Calculations on B substituted for Si in the Σ5 (CSL) (310)[001] symmetric tilt grain boundary of Si (diamond structure) (most stable site, charge 0, one solute atom per 0.94 nm²) with r2SCAN meta-GGA (remark: a carrier is delocalized, so it depends on the cell's size) yield a shortest B–Si interatomic distance involving the solute of 2.04 angstrom, a q_Bader of the B solute of -1.72 e and a Voronoi polyhedral volume of the B solute atom of 14.3 Å3.